We ran HSE06 on a neutral O-site vacancy (site 7 of 8) in monoclinic Fe4La3CaO12 (Pm) (40-atom cell, from the pure elements) (remark: doubtful: it includes the strain energy of another functional's geometry) and found that its ΔE_f is 1.73 eV.